Calculated properties

HSE predicts that an As-on-Ga antisite next to a missing Ga atom in zinc-blende GaAs (charge 0, spin 1/2, about C1 symmetry, nucleus: As with 4 Ga at 2.45 to 2.48 Å, 4.05 Å from the atom with the most spin) (remark: probably depends on the cell's size; the isotropic part lacks core polarization; in a test radical the isotropic part was over 25% off the all-electron value) has an A<sub>iso</sub>(⁷⁵As) of 21.1 MHz and a b(⁷⁵As) (anisotropic hf term, A∥ = a + 2b) of 19.5 MHz.